Calculated properties

When rhombohedral CoZn3 (space group R3) is calculated with r2SCAN, the bulk modulus B0 is 122 GPa.
When orthorhombic Si2ON2 (space group Imm2) is calculated with r2SCAN, the bulk modulus B0 is 125 GPa.
We ran PBEsol on tetragonal LuScSe2 (space group P4/mmm) and found that its bulk modulus B0 is 92 GPa.
We ran r²SCAN+rVV10 on GeB4Se4 (space group I-4) and found that its bulk modulus B0 is 97 GPa.
When orthorhombic KInOS (space group I212121) is calculated with r2SCAN, the bulk modulus B0 is 34 GPa.
When trigonal GaAl3As4 (space group P3m1) is calculated with r2SCAN, the bulk modulus B0 is 75 GPa.
When tetragonal Ta8WRe3Au12 (space group P4mm) is calculated with r2SCAN, the bulk modulus B0 is 218 GPa.
We ran r2SCAN on cubic Zn4TeO7 (space group F-43m) and found that its bulk modulus B0 is 145 GPa.
We ran r²SCAN+rVV10 on monoclinic Tl2MgGeSe4 (space group C2/c) and found that its bulk modulus B0 is 25 GPa.
When orthorhombic Ru2Rh2BeSi2 (space group Pnma) is calculated with r2SCAN, the bulk modulus B0 is 248 GPa.
When monoclinic CsRbMgGeTe4 (space group C2) is calculated with r²SCAN+rVV10, the bulk modulus B0 is 13 GPa.
We ran r2SCAN on triclinic Be6Al6C3Se5S4 (space group P1) and found that its bulk modulus B0 is 97 GPa.
When orthorhombic K2CuO2 (space group Immm) is calculated with r²SCAN+U, the bulk modulus B0 is 62 GPa.
We ran r²SCAN+U on orthorhombic Gd2NpO6 (space group Immm) and found that its bulk modulus B0 is 179 GPa.
When orthorhombic CuNb2O6 (space group Pbcn) is calculated with r²SCAN+U, the bulk modulus B0 is 142 GPa.
When cubic Nb13Ge3 (space group Fm-3) is calculated with r2SCAN, the bulk modulus B0 is 182 GPa.
We ran r2SCAN on Cu2SCl (space group P-4m2) and found that its bulk modulus B0 is 63 GPa.
When orthorhombic Zr7TiNi4 (space group Imma) is calculated with PBEsol, the bulk modulus B0 is 131 GPa.
We ran r2SCAN on YW4C4 (space group I4/m) and found that its bulk modulus B0 is 237 GPa.
We ran r²SCAN+rVV10 on FeAlO2(OH)2 (space group Pmn21) and found that its bulk modulus B0 is 108 GPa.
We ran r2SCAN on cubic Mg7AlTi16O32 (space group P-43m) and found that its bulk modulus B0 is 183 GPa.
When hexagonal V2B2N2(BF4)F3 (space group P-6c2) is calculated with r²SCAN+U+rVV10, the bulk modulus B0 is 45 GPa.
When tetragonal Cd2AsI (space group P-4m2) is calculated with r²SCAN+rVV10, the bulk modulus B0 is 37 GPa.
We ran r²SCAN+U on LaNi3O6 (space group C2/m) and found that its bulk modulus B0 is 128 GPa.